{"compound": "Cr2Rh3Pt4", "space_group": "C2/m", "method": "r²SCAN", "E_form [eV per atom]": -0.23}
{"compound": "In-Sn compound In3Sn2", "space_group": "R-3m", "method": "r²SCAN", "E_form [eV per atom]": 0.10}